Calculated properties

formula & functional & v$_{L}$ [km s⁻¹] & transverse sound velocity v$_{t}$ [km s⁻¹] & Debye temperature [K] & measured \\
\hline
rock-salt HfN & revTPSS & 6.02 & 3.42 & 493 & Debye temperature 421 K (calorimetric) \\